First-principles data

Crystal; Symmetry; System; Method; Remark; Formation energy E_f [eV]
tetragonal CdSnAs2 (cadmium tin arsenide); No. 115; neutral antisite As on the Sn sublattice (As_Sn), supercell size: 32 atoms, reference: pure elements; GGA-PBEsol; doubtful; 1.1
tetragonal Ga3Al3P4As2; No. 115; neutral Al-site vacancy (V_Al) (next to 4 P), supercell size: 24 atoms, reference: pure elements; PET-OMat-S+D3(BJ) (machine-learned potential); -; 4.8
tetragonal HfSiC2; No. 115; neutral interstitial Li atom (Li_i), supercell size: 32 atoms, reference: pure elements; SOGGA11; doubtful; -0.8
rhombohedral Rh4NiSi2; No. 166; neutral Rh-site vacancy (V_Rh) (5-fold site), supercell size: 28 atoms, reference: pure elements; GGA-PBEsol; -; 0.6
triclinic CaPdZn11; No. 2; neutral Zn-site vacancy (V_Zn) (site 4 of 7), supercell size: 26 atoms, reference: pure elements; GGA-PBEsol; -; 0.9
Sc4CSb2; I4/mmm; neutral Sc vacancy (14-fold site), 35-atom cell, from the pure elements; HSE06 hybrid DFT; doubtful: it includes the strain energy of another functional's geometry; 1.7
trigonal W2SSe3; No. 156; neutral interstitial W (W_i), supercell size: 48 atoms, reference: pure elements; PET-OMat-S (machine-learned potential); doubtful: it includes the strain energy of another functional's geometry; 5.4
trigonal ZrSn3S7Te; No. 156; neutral antisite Te on the Sn sublattice (Te_Sn) (site 3 of 3), supercell size: 36 atoms, reference: pure elements; HSE06+D3(BJ); doubtful: it includes the strain energy of another functional's geometry; 1.9
SnZrNb2S8; P2/m; neutral Sn-on-Nb antisite (site 2 of 2), 24-atom cell, from the pure elements; PET-OMAD-S (machine-learned potential); doubtful: it includes the strain energy of another functional's geometry; 1.9
orthorhombic Fe14ZnGe; No. 65; neutral Fe-site vacancy (V_Fe) (site 5 of 6), supercell size: 32 atoms, reference: pure elements; GGA-PBEsol; -; 2.2
tetragonal MgIn12Sn3; No. 123; neutral Sn-site vacancy (V_Sn) (site 1 of 2), supercell size: 32 atoms, reference: pure elements; PET-OMAD-S (machine-learned potential); doubtful: it relaxed to a cell whose proportions differ from the given one's by over 8%; 0.4
Ca2GaAl2; C2/m; neutral Ga-on-Al antisite (9-fold site), 30-atom cell, from the pure elements; GGA-PBEsol; -; -0.6
orthorhombic Ti3Pt2NiSi3; No. 44; neutral antisite Ti on the Pt sublattice (Ti_Pt), supercell size: 36 atoms, reference: pure elements; MACE-MPA-0 (machine-learned potential); -; 3.9
cubic Nb6PdGa; No. 200; neutral antisite Nb on the Ga sublattice (Nb_Ga), supercell size: 32 atoms, reference: pure elements; GGA-PBEsol; -; 0.6
orthorhombic CuCoNiS4; No. 74; neutral S-site vacancy (V_S) (next to 2 Co, 1 Cu and 1 Ni), supercell size: 28 atoms, reference: pure elements; GGA-PBEsol; -; 1.8
trigonal TaSn2; No. 151; neutral antisite Ta on the Sn sublattice (Ta_Sn), Ta-rich environment, 27 atoms per supercell; GGA-PBEsol; -; 0.7